{"compound": "Cu", "space_group": "Fm-3m, cubic", "system": "(13 11 -1)-oriented surface, unreconstructed, vicinal to (110)", "method": "DFT (PBEsol)", "remark": "not checked against measurements", "surface energy [J/m2]": 1.9}
{"compound": "amorphous SiO2 with 4.1 OH per nm², carrying the product of O-H* + Mo(NMe2)4 → O-Mo(NMe2)3* + HNMe2", "system": "reaction Mo(NMe2)3* + H2 → MoH(NMe2)2* + HNMe2, 1.45 nm² cell", "method": "HSE06-D3(BJ)//r2SCAN+rVV10", "remark": "not checked against measurements; a structure isn't fully relaxed; one patch of a glass that a learned potential made; the slab has a lower form", "transition-state energy (relative to the separated reactants) [eV]": 0.91, "reaction energy (from the separated reactants to the separated products) [eV]": 0.77, "desorption energy of the gaseous product [eV]": 0.56}
{"compound": "C2H5* → CH3* + CH2* on Ru(10-11)", "method": "rev-vdW-DF2", "C-C distance in the transition state (breaking bond) [Å]": 2.05, "magnitude of the transition state's imaginary frequency (rigid slab) [cm-1]": 523, "net Bader charge on the adsorbate in the transition state [e]": -0.37, "zero-point correction to the forward barrier [eV]": -0.09}
{"compound": "otherwise H-terminated Si(110)", "system": "reaction SiH3CH3(g) → SiH2CH3* + H* (dissociative adsorption) at two top atoms that surface each other across a trough (bare Si and bare Si), 1.25 nm² cell", "method": "RPBE//r2SCAN+rVV10", "remark": "r2SCAN+rVV10 missed its lab check on barriers", "activation barrier (from the adsorbed state) [eV]": 0.05, "transition-state energy (relative to the separated reactants) [eV]": 0.27, "reverse barrier [eV]": 2.06, "overall barrier (largest rise from any state to a later one) [eV]": 0.27}
{"compound": "CoSi", "space_group": "P213, cubic", "system": "freestanding 0.66 nm thick membrane with (100) surface orientation, made, 12 atomic layers, both faces Co/Si-terminated and cut 0.87 Å above the next Co/Si layer, with 5.2 F atoms/nm² adsorbed in an ordered layer on the top face, 300 K, current along the more conductive in-plane <100> axis", "method": "PBEsol on rescaled r2SCAN geometries", "remark": "not checked against measurements; functionals differ widely on its moments", "ballistic conductance per width [G₀/nm]": 2.50, "ballistic conductance per cross-sectional area [×10¹⁵ S/m²]": 0.294, "ratio to the bulk's ballistic conductance per area": 3.89, "ratio to the bulk's conductivity (at the same constant relaxation time)": 3.75, "share of the ballistic conductance in the majority spin channel [%]": 77, "ratio to the clean film's ballistic conductance (along the same crystal direction)": 0.731}
{"compound": "an extra Mo atom in phosphosilicate glass with one P to eight Si", "system": "charge +1, mean over cells", "method": "DFT (r2SCAN)", "remark": "the glass is a bond-switching model; an electronic state is unsure", "Bader charge of Mo (at the transition state of migration) [e]": 1.26, "net spin moment (at the transition state of migration) [μB]": 3.7, "distance from Mo to its nearest atom (at the transition state of migration) [Å]": 1.95, "strain energy of the glass (at the transition state of migration) [eV]": 4.66}
{"compound": "CH2CHCH2_ad → CH2CHCH_ad + H_ad on PtSi (011) (Si-terminated, axes b < a < c)", "method": "rev-vdW-DF2", "remark": "this method missed its lab check", "activation barrier from the adsorbed reactant [eV]": 1.10}
{"compound": "amorphous ternary oxide containing indium and gallium in a mole ratio of 1 to 5", "system": "Ga atom (bonded to 4 O; 3.78 Å from the defect) at an O vacancy holding one H (charge -1; as H on metal; the missing O was bonded to 3 Ga; nearest metals Ga at 1.6 Å, In at 1.8 Å, Ga at 2.1 Å, Ga at 3.1 Å and Ga at 3.4 Å)", "method": "DFT (r2SCAN)", "remark": "such values missed their lab check; a learned potential made the glass; metals trap two of the electrons, and in HSE06 such forms are almost never as stable as charge +1", "quadrupole coupling C_Q of ⁷¹Ga [MHz]": -16.9, "field-gradient asymmetry η": 0.29}
{"compound": "gas-phase dissociation Ru(EtCp)Me → RuMe + EtCp", "method": "B2GP-PLYP-D3(BJ)//ωB97X-D3(BJ)", "remark": "not checked against measurements", "bond dissociation energy at 0 K [eV]": 4.24}
{"compound": "a Si dangling bond (backed by three O) near the interface of SiO2 on Si(001) (model 3)", "system": "3.6 Å into the amorphous SiO2 from interface 2, total charge 0, reaction: Si-H + HF → Si-F + H2", "method": "hybrid DFT (HSE06)", "remark": "one path at one site in one model; more than one step, with one saddle converged; not checked against measurements", "forward barrier [eV]": 1.74, "reverse barrier [eV]": 2.58}
{"compound": "gaseous ReCp(C2Me2)(CO)2", "system": "C2Me2: 2-butyne", "method": "ωB97M-V//PBE0-D3(BJ)", "ground-state spin multiplicity": 1}
{"compound": "bare monoclinic ZrO2(-111) substrate", "system": "ordered monolayer of the alcohol C12H26O (R-OH → RO* + H*, R = dodecyl, H* on a surface anion)", "method": "BEEF-vdW on rev-vdW-DF2 geometries", "remark": "not checked against measurements; a small difference, which magnifies errors; at one density or more, protons moved, so the layer isn't quite the equation's product", "reaction energy per added molecule (on going from 2.25 to 4.51 per nm², negative if favourable) [eV]": -1.1}
{"compound": "CHC(C)CH adsorbed on Mo(111)", "method": "optB88-vdW//rev-vdW-DF2", "remark": "the same calculation in rev-vdW-DF2 missed its lab check", "formation energy (against CH4(g) and H2(g)) [eV]": 3.60}
{"compound": "diffusion of the Si vacancy along the (131) twin boundary in C54 TiSi2", "system": "with a the shortest axis and c the longest", "method": "DFT (r2SCAN)", "remark": "not checked against measurements", "migration barrier (along [10-1]) [eV]": 1.13, "migration barrier (in the plane, perpendicular to [10-1]) [eV]": 1.32, "migration barrier in the easiest direction minus the bulk's [eV]": 0.74, "migration barrier in the easiest direction minus the bulk's, plus the segregation energy [eV]": -0.55}
{"compound": "the gas-phase dissociative electron attachment e⁻ + BH(AsH3) → B(AsH3)⁻ (as loosely held pieces) + H", "method": "PBE0-D3(BJ)//ωB97X-D3(BJ)", "remark": "not checked against measurements; a ground state's spin is unsure; a species has a lower, rearranged form; the neutral has a lower form", "thermochemical threshold energy at 0 K [eV]": 2.77}
{"compound": "bixbyite In2O3", "space_group": "Ia-3, cubic", "system": "O-Si pair (O_i–Si_In), charge 0, spin 1/2, on the In site with 6 O at a mean 2.19 Å, about C1 symmetry, nucleus: In with 6 O at 2.07 to 2.28 Å, 2.07 Å from the atom with the most spin", "method": "PBEsol on HSE06 geometries", "remark": "this charge is never the stable one", "quadrupole coupling eQVzz/h of ¹¹⁵In [MHz]": 157, "net spin on the atom (in its Voronoi cell) [electrons]": -0.004}
{"compound": "Ge(111), with one H on each top Ge atom", "system": "etch step (*Ge)3GeH + H2O(g) + H2O(g) → (*Ge)3Ge(OH) + H2(g) + H2O(g) (H2O replacing H, with a second H2O as the proton's relay), 1.25 nm² cell", "method": "HSE06-D3(BJ)//r2SCAN+rVV10 with a ωB97M-V cluster correction", "remark": "r2SCAN+rVV10 missed its lab check on barriers", "activation barrier (from the adsorbed state) [eV]": 1.97, "transition-state energy (relative to the separated reactants) [eV]": 1.49, "reverse barrier (from the adsorbed products) [eV]": 1.82, "overall barrier (largest rise from any state to a later one, desorption included) [eV]": 1.97}
{"compound": "amorphous oxide with a metal composition of In:Ga:Zn = 4:1:1", "system": "O atom (bonded to 4 In at 2.16 to 2.45 Å), defect-free, quenched sample 3", "method": "r2SCAN with semicore states", "remark": "such values missed their lab check; a learned potential made the glass", "quadrupole coupling C_Q of ¹⁷O [MHz]": 1.48}
{"compound": "a-InGaZnO4 model prepared by cooling at 270 K/ps", "system": "In atom (bonded to 5 O; to 6 O without the defect; 2.41 Å from the defect) at an O vacancy holding one H (charge +1; as H on metal; the missing O was bonded to 1 In and 3 Zn; nearest metals Zn at 1.9 Å, Zn at 1.9 Å, Zn at 2.3 Å, In at 2.4 Å and Ga at 3.6 Å)", "method": "LAK on r2SCAN geometries", "remark": "such values missed their lab check, which had only other elements; a learned potential made the glass", "quadrupole coupling C_Q of ¹¹⁵In [MHz]": 292}
{"compound": "AlClI(ads) on NiAl(110) with Al/Ni termination", "method": "rev-vdW-DF2", "remark": "some starts fell apart, so it may be short-lived", "shortest bond from adsorbate Al to surface Ni [Å]": 2.43, "shortest bond from adsorbate Al to surface Al [Å]": 2.84, "shortest bond from adsorbate I to surface Al [Å]": 3.05, "Al-Cl bond length within the adsorbate [Å]": 2.14, "Al-I bond length within the adsorbate [Å]": 2.61}
{"compound": "L12 Al3Zr(111) roughened by 0.5 monolayer of its own atoms on random lattice sites", "system": "mean of 2 samples, 116 Å² surface cell", "method": "DFT (r2SCAN)", "remark": "not checked against measurements; a wider cell would probably scatter more", "fraction of reflected electrons that keep their in-plane wavevector": 0.56, "fraction of electrons reflected into another band": 0.22}
{"compound": "attack of H3PO4(aq) that breaks the Si–N bond of Si(NH2)3-NHSi(OH)3 (a cluster representing silicon nitride)", "system": "3 further explicit waters, etchant at 1 mol/L, associative path", "method": "r2SCAN-D4/SMD//B3LYP-D4", "remark": "this method missed its lab check; the change with temperature is unreliable; probably overstates the barrier, as another protonated group would leave first; ωB97M-V's Si-N barriers are far below those from measured etch rates", "log10 of the Eyring rate per bond in s⁻¹ (80 °C, 1 mol/L of etchant)": 6.0, "log10 of the Eyring rate per bond in s⁻¹ (160 °C, 1 mol/L of etchant)": 7.2}
{"compound": "(0001) surface of AlN with three quarters of the topmost aluminum atoms capped by OH and the remainder by H2O", "system": "etch step *Al + *OH + HF(g) → *Al-F + H2O(g) (HF turning OH into H2O), 1.00 nm² cell", "method": "ωB97M-V//r2SCAN+rVV10", "remark": "not checked against measurements; other bonds change too; the polar slab has an unscreened field; the surface is metastable, as it has a lower form", "adsorption energy before reaction (negative if bound) [eV]": -0.72}
{"compound": "dissociation of NiCl(OH)⁻ into Ni(OH) and Cl⁻ in the gas phase", "method": "ωB97M-V//ωB97X-D3(BJ)", "remark": "not checked against measurements", "dissociation energy at 0 K [eV]": 2.86}
{"compound": "monoclinic HfO2", "space_group": "P21/c", "system": "interstitial Ti", "method": "DD-RSH-CAM", "remark": "a lower state may be missing; this method missed its lab check", "highest stable charge [e]": 4, "lowest stable charge [e]": -2}
{"compound": "one Zn atom on free-standing monolayer 1H-MoSe2 with a vacancy of one Mo and three of its Se neighbours (cut from the upper face)", "method": "RPBE on r2SCAN+rVV10 geometries", "remark": "not checked against measurements; leaving the opening costs more", "barrier to pass through the sheet from where it lands (from above) [eV]": 0.18, "barrier to pass through the sheet from where it lands (from below) [eV]": 0.05}
{"compound": "wurtzite AlN with Zn on 8.33% of the cation sites and Hf on 8.33% of the cation sites", "system": "(0001) film at -2% biaxial strain, one quasi-random Al40Zn4Hf4N48 cell", "method": "DFT (r2SCAN)", "remark": "not checked against measurements", "static permittivity perpendicular to c (at fixed strain)": 8.31, "static permittivity along c (at fixed strain)": 10.83}
{"compound": "free pair of neutral calcium and rubidium atoms", "system": "lowest electronic state found, classical scattering by the repulsive part of the potential, by centre-of-mass energy", "method": "scalar-relativistic LDA", "remark": "not checked against measurements", "momentum-transfer cross section (at 100 eV) [Å²]": 4.42, "momentum-transfer cross section (at 300 eV) [Å²]": 2.54, "momentum-transfer cross section (at 1000 eV) [Å²]": 1.23, "momentum-transfer cross section (at 3000 eV) [Å²]": 0.594}
{"compound": "the gas-phase oxidative addition Ni(CO)3 + CH3OH → NiH(CH3O)(CO)3", "method": "ωB97X-D3(BJ)", "Hirshfeld charge on the Ni in the first reactant [e]": -0.04, "O-H distance (reacting bond in the second reactant) [Å]": 0.96, "O-H Mayer bond order (reacting bond in the second reactant)": 0.98, "Hirshfeld charge on the O in the second reactant [e]": -0.26}
{"compound": "ScNi2Ga", "space_group": "Fm-3m", "method": "DFT (PBEsol)", "remark": "not checked against measurements", "squared Drude plasma energy [eV²]": 28.6}
{"compound": "perovskite SrTiO3 with 4 La for Sr and 4 Ga for Ti in 8 formula units", "system": "one quasi-random cell, stress-free, space group P1", "method": "DFT (PBEsol)", "remark": "not checked against measurements", "computed band gap [eV]": 2.5}
{"compound": "SiMe3Cl adsorbed on hydroxylated wurtzite ZnO(10-10), with 3.0 terminal OH, 3.0 bridging OH and 3.0 H2O per nm²", "system": "coverage 0.75 per nm², intact", "method": "RPBE-D3//r2SCAN+rVV10", "remark": "not checked against measurements; at best metastable, as a reacted form is lower in r2SCAN+rVV10", "adsorption energy (negative if bound) [eV]": -0.49}